First-principles data

According to DFT (PBEsol), the (11-20) face of Mg$_{3}$Ni$_{2}$In$_{2}$ in R-3m, rhombohedral (11.2 Å slab) has a surface energy of 1.08 J m-2.
At the DFT (PBEsol) level, the (100) face of Y$_{5}$PtS$_{4}$ in I4/mmm, tetragonal (5.9 Å slab) shows a surface energy of 1.24 J m-2.
According to r2SCAN+D3(BJ)-ATM, the (010) face of In$_{5}$P$_{4}$Sb in Cm, monoclinic (6.4 Å slab) has a surface energy of 0.76 J m-2.
According to DFT (PBEsol), the (010) face of TiNbMoCo in Imm2, orthorhombic (4.3 Å slab) has a surface energy of 2.23 J m-2.
According to TPSS, the (010) surface of GeS2 in Fdd2 (15.0 Å film) (remark: doubtful: it includes the strain energy of another functional's geometry) has a surface energy of 0.21 J m-2.
According to SevenNet-l3i5 (machine-learned potential), the (100) face of tetragonal MoB (6.2 Å slab) has a surface energy of 2.96 J m-2.
At the optB88-vdW level, the (100) face of baryte (BaSO$_{4}$) (8.8 Å slab) (remark: doubtful: it includes the strain energy of another functional's geometry) shows a surface energy of 0.91 J m-2.
According to PET-MAD-S 1.6 (machine-learned potential), the (100) face of CaGa$_{4}$ in I4/mmm, tetragonal (6.5 Å slab) has a surface energy of 0.78 J m-2.
At the DFT (r2SCAN) level, the (100) face of ScMo$_{5}$ in C2/m, monoclinic (19.1 Å slab) shows a surface energy of 3.12 J m-2.
At the r2SCAN+D3(BJ) level, the (11-20) face of karelianite (V$_{2}$O$_{3}$) (4.8 Å slab) (remark: doubtful: it includes the strain energy of another functional's geometry) shows a surface energy of 1.76 J m-2.
According to DFT (r2SCAN), the (100) face of Ag$_{2}$HgGeTe$_{4}$ in I-42m, tetragonal (6.3 Å slab) has a surface energy of 0.34 J m-2.
According to MACE-MPA-0 (machine-learned potential), the (100) face of Ti$_{8}$In in I4/mmm, tetragonal (17.7 Å slab) has a surface energy of 1.97 J m-2.